Simulation summary

Mg₂SnGeO₆ (R3) was studied in LDA (remark: doubtful: it includes the strain energy of another functional's geometry), where its mixing energy relative to MgGeO₃ and MgSnO₃ in the R3̄ structure equals 11.28 meV/atom.